r2SCAN+rVV10 gives HoS(100) with a NiSi<sub>2</sub>(110) overlayer a work of separation of 2.01 J/m², a shortest distance across of 2.73 Å and a contact potential of 2.22 eV.

r2SCAN+rVV10 predicts that cubic Tl2PtCl6(111)/rhombohedral RbLuS2(0001) has a work of separation of 0.465 J/m², a shortest distance across of 3.17 Å and an interface dipole of 3.79 eV.

r2SCAN+rVV10 predicts that Mg<sub>2</sub>PN<sub>3</sub>(100) with a Zr<sub>3</sub>O(0001) overlayer (remark: this method failed a lab check: work of separation) has a work of separation of 1.99 J/m².

r2SCAN+rVV10 predicts that bilayer PbAs2Se4 (remark: this method failed a lab check: work of separation) has a work of separation of 0.325 J/m².

r2SCAN+rVV10 gives Pm-3m TlCl(110) on F-43m ZnS(110) a work of separation of 0.606 J/m², a shortest distance across of 2.45 Å and an interface dipole of -1.36 eV.

r2SCAN+rVV10 gives YNiBi(100) with an YInO<sub>3</sub>(10-10) overlayer a work of separation of 2.01 J/m², a shortest distance across of 1.91 Å and an interface dipole of -0.747 eV.

r2SCAN+rVV10 predicts that SrCN<sub>2</sub>(01-12) with a RbSmS<sub>2</sub>(10-11) overlayer, coincidence cell 2 has a work of separation of 0.449 J/m², a shortest distance across of 2.45 Å and an interface dipole of -0.119 eV.

r2SCAN+rVV10 gives SrNb<sub>4</sub>O<sub>6</sub>(001) with an In(001) overlayer a work of separation of 0.915 J/m², a shortest distance across of 3.06 Å and a contact potential of 2.24 eV.

r2SCAN+rVV10 predicts that Ru(10-10) with a PtSb(10-10) overlayer has a work of separation of 3.15 J/m², a shortest distance across of 2.67 Å and a contact potential of -0.231 eV.

r2SCAN+rVV10 gives P63mc ZnO(11-20) on Fm-3m CaO(100), fit 2 a work of separation of 0.957 J/m², a shortest distance across of 2.00 Å and an interface dipole of 1.41 eV.

r2SCAN+rVV10 gives Nb<sub>3</sub>B<sub>4</sub>(001) with a TaN(10-10) [P-6m2] overlayer a work of separation of 3.50 J/m², a shortest distance across of 2.05 Å and a contact potential of 1.41 eV.

r2SCAN+rVV10 predicts that CuAl(11-2) with an In(001) overlayer, coincidence cell 4 has a work of separation of 1.84 J/m², a shortest distance across of 2.63 Å and a contact potential of -0.131 eV.